Computed values

[LDA] Cd5Zn3Se8 (P3m1), neutral Zn interstitial, 48-atom cell: calculated gap between filled and empty levels = 0.041 eV
[PBEsol] ordered In0.5Ga0.5P0.5Sb0.5 (P-4m2): calculated gap between filled and empty levels = 0.000 eV
[LDA] Ga4Al2N3P3 (P2), Sn replacing P (next to 4 Ga), 1-in-6 replacement: calculated gap between filled and empty levels = 0.000 eV
[HSE06] Ra3Mg2Sb4 (C2/m), Bi substituting for Sb (3-fold site), 1 in 16: calculated gap between filled and empty levels = 0.128 eV
[r2SCANh] IrIn2BiO8 (iridium indium bismuth oxide) (Cmmm), neutral O self-interstitial, simulation box of 24 atoms (remark: not the ground state): calculated gap between filled and empty levels = 1.200 eV, net spin moment of the cell = 4 μB, largest spin moment on one atom = 0.989 μB
[WC] Ca3Y3AgS8 (calcium yttrium silver sulfide) (R-3m), neutral Ag self-interstitial, simulation box of 30 atoms: calculated gap between filled and empty levels = 0.000 eV
[HSE06+D3(BJ)] ordered Sn0.5Ge0.5S0.5Se1.5 (P3m1), Sb replacing Sn (next to 3 S and 3 Se), doped with 25% antimony: calculated gap between filled and empty levels = 0.000 eV
[HSE06] Ru3Sn7 intermetallic (Im-3m), Si replacing Sn (7-fold site), 1-in-28 replacement (remark: doubtful: the cell isn't fully relaxed): calculated gap between filled and empty levels = 0.000 eV